- Hf1 S2 Se2 Zr1 [C2/m, no. 12], two-dimensional crystal, layer count 1: HSE06+D3(BJ) ionization potential (IP) 6.48 eV
- MoTe2 (molybdenum(IV) telluride), two-dimensional crystal: N12-SX ionization potential (IP) 5.04 eV